Calculated properties

1. the reaction Ni(EtCp)* + H* → Ni* + EtCpH* on Ni-terminated δ-Ni2Si(100) (axes b < a < c), EtCpH: 1-ethylcyclopentadiene: harmonic transition-state theory on r2SCAN+rVV10//rev-vdW-DF2 (remark: the same calculation in rev-vdW-DF2 missed its lab check on barriers; the saddle is only one stage's, and another may be higher; DFT didn't follow the whole path) log₁₀(k1/s⁻¹), forward step, per site with θ = 1 for each adsorbed reactant, T = 200 °C 3.6, log₁₀(k1/s⁻¹), forward step, per site with θ = 1 for each adsorbed reactant, T = 300 °C 5.3, log₁₀(k1/s⁻¹), forward step, per site with θ = 1 for each adsorbed reactant, T = 400 °C 6.5, log10 of the reverse rate coefficient in s⁻¹ per surface site at 300 °C, for unit coverages of the reacting species 9.8
2. amorphous InGaZnO4, O atom (bonded to 2 Ga and 1 Zn at 1.86 to 2.01 Å), defect-free, quenched sample 8: DFT-r2SCAN (remark: such values missed their lab check; a learned potential made the glass) ¹⁷O NMR quadrupolar coupling parameter C_Q 4.07 MHz, electric field gradient asymmetry parameter 0.83
3. pseudomorphic Nb/c-TaN(100) with a clean substrate surface, 3-layer film: r2SCAN+rVV10 (remark: includes a change of the substrate itself; a soft, vacancy-free slab, unlike the real crystal; the slab's layers can slide, which moves energies by 0.2 eV) E_vac − EF 4.05 eV, nearest-neighbour distance between first-layer atoms and substrate N atoms 2.27 Å, atoms-in-molecules (AIM) charge per atom of the first layer 0.34 e, magnitude of the topmost atomic layer's Hirshfeld magnetic moment per atom (spin only) 0.00 μ_B, Ed − EF of the surface layer 0.67 eV
4. substitutional Sn atom in the top layer of Ru(0001): rev-vdW-DF2 height h of Sn above the top atoms of the bare surface 0.51 Å, off-center displacement of Sn 0.51 Å, r(Sn–nearest Ru) 2.83 Å, partial charge on Sn from Bader analysis 0.32 e, greatest distance moved by a host atom 0.08 Å
5. subsurface interstitial H under the stepped Ir(211) surface, 1.4 H atoms/nm², most stable site up to 2.15 Å deep: BEEF-vdW on rescaled rev-vdW-DF2 geometries (remark: the same calculation in rev-vdW-DF2 missed its lab check on pure metals) dissociative absorption energy of gaseous H2 per H atom (negative for exothermic uptake) 0.93 eV, relative energy (on-surface hydrogen taken as zero) 1.50 eV
6. bare amorphous HfO2 substrate, surface Hf atom (bonded to 6 O; 1.3 Å below the surface's top heavy atom; one of 2 alike): PBEsol ΔSCF on r2SCAN+rVV10 geometries (remark: its lab check passed, but had no case like this; one small patch, and a learned potential made the glass; its calibration, in a metal, may not carry over; less sure for a transition metal in a compound) Hf 4f7/2 CEBE (vs. vacuum, calibrated to one measured line) 21.05 eV
7. gaseous Rh(NMe2)3, name: tris(dimethylamido)rhodium: r2SCAN-D4//ωB97X-D3(BJ) (remark: not checked against measurements) ionisation energy (vertical) 6.42 eV, adiabatic electron affinity (EA_a) 0.41 eV, VDE (anion) 1.28 eV
8. Mo2C (Pbcn), neutral molybdenum vacancy defect (Vac_Mo), element-rich limits at μi = μi(pure element) or where a vacancy formation energy reaches zero, other compounds neglected: RPBE on r2SCAN geometries (remark: not checked against measurements) formation energy under Mo-rich conditions 2.46 eV, formation energy under C-rich conditions 2.19 eV
9. MeSH adsorbed on bare TiN(100), not dissociated, surface concentration 0.86E14 cm-2: r2SCAN+rVV10 net QTAIM charge of the adsorbate -0.01 e, work function change upon adsorption -0.35 eV
10. Al2O3/Al0.25Ga0.75N(0001), N atom (bonded to 3 Ga at 1.87 to 1.98 Å and 1 Al at 1.94 Å; 3.2 Å from the defect's centre; 6.1 Å into the Al0.25Ga0.75N from the interface at the N face (000-1) of Al0.25Ga0.75N) at an N vacancy (charge +3; 6.1 Å into the Al0.25Ga0.75N from the interface at the N face (000-1) of Al0.25Ga0.75N) in a stack: DFT-HSE06 (remark: one small model of the interface; the glass has partly ordered) q_IAO(N) in the ground state -0.89 e
11. Σ49 (853)[-111] symmetric tilt grain boundary in fcc Al: RPBE (remark: the same calculation in r2SCAN missed its lab check) γGB 0.505 J m⁻²
12. non-crystalline In–Ga–Zn oxide with [In]:[Ga]:[Zn] = 2:1:3, In atom (bonded to 6 O at 2.10 to 2.30 Å), non-defective cell, melt-quench realization 1: DFT-r2SCAN (remark: such values missed their lab check, which had only other elements; a learned potential made the glass) nuclear quadrupole interaction constant C_Q(¹¹⁵In) -217 MHz, electric field gradient asymmetry parameter 0.83
13. an isolated pair of neutral Ru and Cd atoms, lowest electronic state found, relative to the separate atoms: scalar-relativistic r2SCAN (remark: not checked against measurements) pair potential V(r) at r = 0.8 Å 581.5 eV, pair potential V(r) at r = 0.9 Å 352.4 eV, pair potential V(r) at r = 1 Å 222.9 eV, pair potential V(r) at r = 1.1 Å 145.2 eV, pair potential V(r) at r = 1.2 Å 95.58 eV, pair potential V(r) at r = 1.3 Å 62.92 eV
14. CH3CH2CH2CH3* → CH3CH2CH2CH2* + H* on Al/Rh-terminated RhAl(110): rev-vdW-DF2 breaking C-H bond distance at the TS 1.67 Å, magnitude of the TS imaginary frequency with the slab atoms held fixed 877 1/cm, Q_ads^TS (Bader, net) -0.15 e, zero-point energy correction to the forward activation energy -0.12 eV
15. anatase TiO2 (I4_1/amd), copper interstitial defect (Cu_i), most stable configuration on the diffusion path: DFT-r2SCAN (remark: the supercell may bias an open shell's anisotropy; not checked against measurements) lowest eigenvalue of the elastic dipole tensor in charge state +2, with the Fermi level at the VBM (positive for lattice expansion) 7.4 eV, middle eigenvalue of the elastic dipole tensor, charge state +2, EF at the valence band maximum (positive for lattice expansion) 12.3 eV, maximum principal elastic dipole, charge +2, EF − E_VBM = 0 (positive for expansion) 12.3 eV
16. tetragonal P42/nmc phase of Hf0.5Zr0.5O2 with 3.12% of the O sublattice left vacant without charge compensation, lattice-matched to the polar phase's (111) plane under -2% biaxial strain, own minimum-energy orientation, cation disorder from a single Hf16Zr16O62 SQS: DFT-PBEsol (remark: not checked against measurements; the tetragonal cell is distorted, and is tetragonal only on average; the atoms moved further after the cell was relaxed, which leaves some stress) direction-averaged optical permittivity 5.85
17. polar orthorhombic (Pca21) Hf0.5Zr0.5O2 with La on 6.25% of the cation sites and compensating vacancies on 1.56% of the O sites, (111) film at 0% biaxial strain, one quasi-random Hf15Zr15La2O63 cell: r2SCAN+rVV10 average transverse effective charge Z*T of La 4.30 e, average transverse effective charge Z*T of Hf 5.23 e, average transverse effective charge Z*T of Zr 5.29 e, average transverse effective charge Z*T of O -2.64 e
18. reaction Rh(EtCp)(chd)(g) + 9/4 (CH3)3CNH2(g) → Rh(s) + 79/8 C2H4(g) + 9/4 HCN(g), chd: 1,3-cyclohexadiene: r2SCAN+rVV10//rev-vdW-DF2 (remark: this method missed its lab check, putting depositions too far uphill) ΔE_rxn (electronic) 11.91 eV, ΔG_rxn (200 °C, each gas at 1 bar) 3.86 eV, ΔG_rxn (300 °C, each gas at 1 bar) 2.38 eV, ΔG_rxn (400 °C, each gas at 1 bar) 0.91 eV
19. Pd (Fm-3m), bound vacancy–sulfur pair: r2SCAN+rVV10 on rescaled r2SCAN geometries (remark: not checked against measurements; run without spin, though r2SCAN would give the crystal moments) common logarithm of the vacancy content per matrix atom that puts half of the S in S–vacancy complexes at 100 °C -22.1, common logarithm of the vacancy content per matrix atom that puts half of the S in S–vacancy complexes at 400 °C -13.1, common logarithm of the vacancy content per matrix atom that puts half of the S in S–vacancy complexes at 800 °C -8.9
20. bixbyite In2O3 (Ia-3), manganese dopant on an indium site (Mn_In), charge 0, spin 2, on the In site with 6 O at a mean 2.19 Å, about C2 symmetry, nucleus: O with 3 In at 2.10 to 2.18 Å and 1 Mn at 2.30 Å, 2.3 Å from the atom with the most spin, mean of 2 alike: DFT-HSE06 Np↑ − Np↓ in the atom's PAW sphere 0.038 electrons
21. MoP (P-6m2), freestanding 3.08 nm thick membrane with (10-10) surface orientation, made, 22 atomic layers thick, inequivalent surfaces, P termination on top: PBEsol on rescaled r2SCAN geometries (remark: this method missed its lab check on elements' work functions) mean work function φ (upper and lower surfaces) 4.85 eV
22. disordered RuO2 layer on Ru(0001), with 3.8 OH per nm² (a model of ruthenium's native oxide), reaction [C4H9S]* + Ru(tmm)(CO)3 → [C4H9S]Ru(tmm)(CO)2* + CO (Ru(tmm)(CO)3 = tricarbonyl(trimethylenemethane)ruthenium) at a full inhibitor layer of butanethiol (bound by BuSH + OH* → C4H9S* + H2O; 3.8 per nm²), in-plane cell area 1.57 nm²: r2SCAN+rVV10 (remark: one patch of a glass that a learned potential made) dTS(Ru–S), reacting atoms 3.75 Å, dTS(Ru–C), reacting atoms 3.37 Å
23. F on O's site in amorphous In-Ga-Zn oxide (In:Ga:Zn = 1:3:6), at an O site originally bonded to Zn at 1.93 Å, Zn at 1.98 Å, Zn at 2.00 Å, Zn at 2.11 Å, Fermi level at the conduction band minimum, against ½F2 and ½O2: DFT-r2SCAN (remark: a learned potential made the glass; not checked against measurements; one site in one model; in a larger cell the conduction band may take its electrons) E_form, charge state -1 0.69 eV
24. HfO2 on SiO2/Si(110), Si atom (bonded to 3 Si at 2.31 to 2.33 Å; 0.0 Å from the defect's centre; 0.6 Å into the Si from the Si/SiO2 interface at the channel's lower face) at a Si dangling bond (backed by three Si, a centre of the Pb family) (charge -1; 0.6 Å into the Si from the Si/SiO2 interface at the channel's lower face) in a stack: HSE06 ΔSCF (remark: atoms' shifts narrowly missed their lab check; one small model of the interface; the frozen core made Si's shifts 12% too large in test molecules) Si 2p core-level binding-energy shift ΔEB from the average peak position inside the pristine silicon -1.75 eV